Computed values

CsYZnSe3 (space group Cmcm)
functional: DFT-HSE06
calculated least direct gap: 3.12 eV
experiment: band gap = 2.41 eV (orthorhombic, single crystal, (010) face)

LiAl2PN4 (space group I-42m)
functional: DFT-r2SCAN
volume: 9.8 Å³/atom

fluorite-type LaH2 (space group Fm-3m)
functional: r²SCAN+rVV10
density: 5.20 g/cm³
energy above competing phases: -16 meV/atom
cohesive energy: 3.72 eV/atom
states at Fermi level: 0.30 per eV per atom
experiment: density = 5.14 g/cm³ (fcc)

4H-SiC crystal grown in hydrogen (10^−1 bar, 1650 °C, anion share 1) with Al incorporated at 10^18.4 cm⁻³
functional: r²SCAN
remark: hydrogen from H2 or its compound with the anion, whichever gives it the lower chemical potential
log10 of the holes per cm³: 17.75
log10 of the compensating charge per cm³: 12.14
supersaturation: -1.22 eV